Task: estimate the r2SCAN result for a Ga-for-In substitution in In$_{2}$Al$_{3}$Sb$_{5}$ (space group Cm, monoclinic) (substitution level 1/6).
Answer: length of lattice vector a 7.707 angstrom, b-axis length 22.27 angstrom, unit cell dimension c 4.449 angstrom, mean distance between the dopant and its 4 nearest neighbours 2.671 angstrom and ΔV/V (per-atom volumes) -1.284 %

Q: What does r2SCAN give for a Na-for-Al substitution (1-fold site) in rhombohedral aluminium carbide (space group R-3m, rhombohedral) (2.78% Na doping)?
A: The length of lattice vector a is 3.345 angstrom, the unit cell dimension c is 25.09 angstrom, the mean dopant–nearest-neighbour distance is 2.135 angstrom and the ΔV/V (per-atom volumes) is 1.013 %.

Task: estimate the r2SCAN result for wurtzite aluminum arsenide.
Answer: length of lattice vector a 4.005 angstrom and unit cell dimension c 6.588 angstrom

Q: What does PBEsol give for tetragonal SnTiO$_{3}$?
A: The length of lattice vector a is 3.795 angstrom, the unit cell dimension c is 4.486 angstrom, the mass density is 5.514 g/cm³, the average nearest-neighbor distance ⟨d$_{NN}$⟩ is 1.953 angstrom and the mean Ti NN distance is 1.728 angstrom.

Q: What does PBEsol give for Zr2CSi (space group Pmn21)?
A: The length of lattice vector a is 3.214 angstrom, the b-axis length is 7.164 angstrom, the unit cell dimension c is 5.218 angstrom, the mass density is 6.152 g/cm³, the average nearest-neighbor distance ⟨d$_{NN}$⟩ is 2.337 angstrom and the smallest interatomic separation is 2.303 angstrom.

Task: estimate the r2SCAN result for In3Ga4AsSb6 (space group Cm).
Answer: length of lattice vector a 7.660 angstrom, b-axis length 4.418 angstrom and unit cell dimension c 25.51 angstrom

Task: estimate the HSE06 result for Lu$_{2}$Zr$_{2}$O$_{7}$ (space group C2/m, monoclinic).
Answer: length of lattice vector a 6.825 angstrom, b-axis length 9.374 angstrom, unit cell dimension c 5.541 angstrom, mass density 6.135 g/cm³, average nearest-neighbor distance ⟨d$_{NN}$⟩ 2.011 angstrom and β (conventional cell) 100.3 degrees

Q: What does HSE06 give for germanium-III?
A: The length of lattice vector a is 5.933 angstrom and the unit cell dimension c is 7.102 angstrom.
Experiment gives it a = 5.93, c = 6.98 Å (γ-Ge, tetragonal, decompressed from β-Ge).